[DFT-HSE06] MgO, germanium atom occupying a magnesium lattice site, charge +1, spin 1/2, about Oh symmetry, nucleus: Mg with 6 O at 2.07 to 2.15 Å, 4.24 Å from the atom with the most spin, mean of 6 alike (remark: this charge is never the stable one; the isotropic part lacks core polarization): ²⁵Mg A-tensor eigenvalue closest to zero = -3.98 MHz, ²⁵Mg A-tensor eigenvalue ranked second by absolute value = -3.98 MHz, ²⁵Mg HFC principal component A_ii (largest in magnitude) = -5.01 MHz